Computed values

ThPtSn (F-43m) | r2SCAN | ΔEf -1.2 eV atom⁻¹
BaAg2Te2 (Pnma) | r2SCAN | ΔEf -0.9 eV atom⁻¹
Hg2SnF6 (#139) | r2SCAN | ΔEf -1.8 eV atom⁻¹
shandite-type Pd3Pb2S2 | r²SCAN+rVV10 | ΔEf -0.5 eV atom⁻¹